* zincblende aluminium arsenide, Te–vacancy defect pair (Te_As–V_As): r²SCAN (remark: Te_As–v_As can rearrange into a lower defect) binding energy Eb (positive means attraction) for Te_As^+ + V_As^+ -> (Te_As–V_As)^2+ -0.12 eV, binding energy Eb (positive means attraction) for Te_As^+ + V_As^- -> (Te_As–V_As)^0 0.68 eV
* β-gallium sesquioxide, Ca–Sn defect pair (Ca_Ga–Sn_Ga): PBE0 binding energy Eb (positive means attraction) for Ca_Ga^0 + Sn_Ga^+ -> (Ca_Ga–Sn_Ga)^+ 0.16 eV, binding energy Eb (positive means attraction) for Ca_Ga^- + Sn_Ga^+ -> (Ca_Ga–Sn_Ga)^0 0.46 eV